{"formula": "In2Sn2S5", "sg": "C2/m", "xc": "r²SCAN+rVV10 shifted to the HSE06 gap", "refractive index at long wavelengths": 3.15, "electronic permittivity": 9.89, "refractive index at 589 nm": 3.41, "birefringence at long wavelengths": 0.457, "birefringence at 589 nm": 0.441, "onset of direct absorption at 1 per μm [eV]": 0.68}
{"formula": "Rb3Ac3NpS8", "sg": "R-3m", "xc": "r²SCAN+rVV10", "mean Bader charge (Rb) [e]": 0.82, "mean Bader charge (Ac) [e]": 2.07, "mean Bader charge (Np) [e]": 2.07, "mean Bader charge (S) [e]": -1.34}
{"formula": "Pt3Ge2", "sg": "Cmcm", "xc": "r²SCAN", "mean Bader charge (Pt) [e]": -0.47, "mean Bader charge (Ge) [e]": 0.71}
{"formula": "CuMn(SeO4)2", "sg": "C2/m", "xc": "r²SCAN+U", "formation energy [eV per atom]": -0.98}
{"formula": "MoCrCo2", "sg": "P4/mmm", "xc": "r²SCAN", "electrons per atom (filled shells, Mo 4d)": 5.4, "band centre from the Fermi level (filled shells, Mo 4d) [eV]": -2.97, "electrons per atom (filled shells, Cr 3d)": 5.1, "band centre from the Fermi level (filled shells, Cr 3d) [eV]": -2.13, "electrons per atom (filled shells, Co 3d)": 7.7, "band centre from the Fermi level (filled shells, Co 3d) [eV]": -2.55}
{"formula": "Ca2RhIr3Ge4", "sg": "P-4m2", "xc": "r²SCAN", "plasma frequency [eV]": 3.90, "rms Fermi velocity [×10⁵ m/s]": 5.03, "resistivity times mean free path [×10⁻¹⁶ Ω m²]": 17.6, "lowest plasma frequency [eV]": 1.92, "highest plasma frequency [eV]": 4.58, "resistivity times mean free path along best axis [×10⁻¹⁶ Ω m²]": 13.0}
{"formula": "AcSnRuO6", "sg": "P-31c", "xc": "r²SCAN", "volume [Å³ per atom]": 14.6}
{"formula": "LaYCu2", "sg": "Amm2", "xc": "r²SCAN", "interband ε2 (0.5 eV)": 103, "interband ε2 (0.75 eV)": 52, "interband ε2 (1 eV)": 40, "interband ε2 (1.25 eV)": 32, "interband ε2 (1.5 eV)": 23, "interband ε2 (2 eV)": 12}